DFT results

Calculations on ZnO:H (P6₃mc) with [H] = 8.8×10²⁰ cm⁻³ (2.08% of O sites) (ordered doping, neutral 3m-symmetry centers, lattice parameters constrained to undoped r2SCAN values, excluding spin-orbit coupling) with TASK on r2SCAN geometries (remark: not checked against measurements; another form is close in energy, and other methods may prefer it) yield a doped-to-undoped band velocity ratio at the Fermi surface, corrected for supercell band folding of 0.90, a retained spectral weight (unfolded band, Fermi surface) of 90 %, a H band character at E_F of 0.6 % and a percentage contribution of the replaced atom to the undoped band at the Fermi level of 1.1 %.